When Y4Pt3Zn (Pmm2) is calculated with DFT-r2SCAN, the field gradient Vzz (Zn) is 5.07 ×10²¹ V/m², the field gradient's asymmetry (Zn) is 0.47, the quadrupole coupling size (Zn) is 15.0 MHz and the highest NQR line (Zn) is 4.32 MHz.
We ran DFT-HSE06 on Ir2ZnSn2 (P-3m1) and found that its calculated band gap is 0.0 eV.
When MnBO3 (P-1) is calculated with DFT-HSE06, the calculated least direct gap is 1.30 eV.
When Ce2N2Se (P-3m1) is calculated with DFT-r2SCAN, the gap slope with pressure is 1.4 meV/GPa, the calculated gap slope with log volume is -0.15 eV, the calculated least direct gap slope with log volume is -1.66 eV and the hydrostatic bulk modulus is 113 GPa.